Computed values

CaV2O6 [C2/m], neutral H interstitial, 27-atom cell by PBEsol (remark: doubtful) → maximum local spin moment 0.720 μB
Au₄N₃F₃ [C2, #5], (100) surface plane, 17.9 Å film by PET-MAD-S 1.6 (machine-learned potential) → surface formation energy 0.2 J m-2
Hf₂Ta₂WC₅ [Imm2, #44] by PET-MAD-S 1.6 (machine-learned potential) → volume per atom 11 Å³ per atom
TiSi [Cmmm, #65], (100) surface plane, 5.4 Å film by PBE → electronic density of states near the Fermi level (within about 0.2 eV) 0.962 states/eV per atom
Rb₂Cs₂PCl [R3̄m, #166] by HSE06 → theoretical maximum gap around the Fermi energy 0.468 eV, theoretical energy gap between occupied and unoccupied states 0.468 eV
dhcp Co, (0001) surface plane, 18.2 Å film by LDA → net magnetization 1.6 μB per atom
LaBr₂Cl [Pm, #6], calcium dopant on a lanthanum site (next to 7 Br and 2 Cl), 25% Ca by r2SCAN+D3(BJ)-ATM → theoretical maximum gap around the Fermi energy 3.514 eV, theoretical energy gap between occupied and unoccupied states 0.101 eV
AgCuAl [Imm2, #44], neutral vacant silver site, 27-atom cell, from the pure elements by PET-OMat-S (machine-learned potential) (remark: doubtful) → formation enthalpy 0.8 eV